{"compound": "C hop via O–Si⁴⁺–O in a-SiO₂ (model A, site 2, θ(Si–O–Si) = 119°, 171°, strain ε = +0.2%)", "method": "HSE06 hybrid DFT", "E_final − E_initial for the jump [eV]": 0.304, "activation energy for migration [eV]": 2.74}
{"compound": "Si hopping along C(for Si³⁺)-O-Si⁴⁺ at a Si(110)/SiO2 interface, model D (across 7: Si-O-Si 127°) at -3.0% strain", "method": "PET-MAD (a learned potential)", "E_final − E_initial for the jump [eV]": 2.22, "activation energy for migration [eV]": 3.24}